Simulation summary

Calculations on Ag2Cu2Al [Immm] (+1.2% biaxial strain in the (100) plane) with r²SCAN yield a longest distance from Al to its first shell of neighbours of 2.929 Å and a strain normal to the (100) plane of -1.299 %.
With GGA-PBEsol, we obtain for RuCuAl4 [P2_1/m] (-1.5% uniaxial strain along [001]) a longest distance from Al to its first shell of neighbours of 3.087 Å.
With GGA-PBE, we obtain for Ag2CuAl2 [Immm] (+0.5% biaxial strain in the (001) plane) a longest distance from Al to its first shell of neighbours of 2.996 Å and a strain normal to the (001) plane of -0.334 %.
Calculations on AlCu [P-1] (+2% uniaxial strain along [001]) with r²SCAN yield a longest distance from Al to its first shell of neighbours of 3.038 Å and a mean transverse strain of -0.491 %.
Calculations on ordered Ga1.5Al0.5O3 [Cm] (-1.2% uniaxial strain along [010]) with GGA-PBE yield a longest distance from Al to its first shell of neighbours of 1.824 Å and a mean transverse strain of 0.333 %.
With r²SCAN, we obtain for Al3B5As8 [Cm] (-1% biaxial strain in the (010) plane) a longest distance from Al to its first shell of neighbours of 2.456 Å and a strain normal to the (010) plane of 0.444 %.
With GGA-PBE, we obtain for In2GaAl2P5 [Cm] (-1% biaxial strain in the (001) plane) a longest distance from Al to its first shell of neighbours of 2.406 Å and a strain normal to the (001) plane of 0.785 %.
With r²SCAN, we obtain for ordered Ga0.5Al0.5P [Cm] (+2.4% uniaxial strain along [010]) a longest distance from Al to its first shell of neighbours of 2.382 Å and a mean transverse strain of -0.556 %.